{"compound": "beta-Si3N4", "space_group": "P63/m", "system": "interstitial N, net spin 1 μB at charge +2 and 0 μB at charge +1", "method": "r2SCAN meta-GGA", "remark": "one charge would lose its carrier to a band; from an extrapolated curve; such values missed their lab check", "lattice relaxation energy in charge state +2, starting from the relaxed structure of charge state +1 [eV]": 1.06, "SHR in charge state +2, from the geometry of charge state +1": 24}
{"compound": "monoclinic HfO₂", "system": "Hf vacancy, μ_tot(q = -1) = 1 μB, μ_tot(q = -2) = 0 μB, q = -2 in a metastable atomic configuration", "method": "HISS", "remark": "one charge is never the lowest (negative U); such values missed their lab check", "lattice relaxation energy in charge state -1, starting from the relaxed structure of charge state -2 [eV]": 1.91, "lattice relaxation energy in charge state -2, starting from the relaxed structure of charge state -1 [eV]": 2.09}